Computed values

| crystal | system | theory | remark | principal component of A(¹⁴N) with the smallest absolute value [MHz] | ¹⁴N A-tensor eigenvalue of intermediate magnitude [MHz] | principal ¹⁴N hyperfine coupling constant of largest magnitude [MHz] | core-polarization correction to the ¹⁴N Fermi-contact hyperfine coupling [MHz] |
|---|---|---|---|---|---|---|---|
| wurtzite AlN | C–O complex (C(N)–O(N)), charge -1, spin 1/2, about Cs symmetry, nucleus: N with 4 Al at 1.87 to 1.90 Å, 1.9 Å from the atom with the most spin, mean of 2 alike | HSE06 hybrid DFT | this charge is never the stable one | 28.0 | 28.2 | 33.9 | -1.24 |